Calculated properties

Compound; Symmetry; Theory; Remark; Mean electron effective mass [electron masses]
ordered Ba0.5Sr0.5Cl2; #123; PBEsol; doubtful: the result may have an error that comes from the set-up or the analysis; 0.60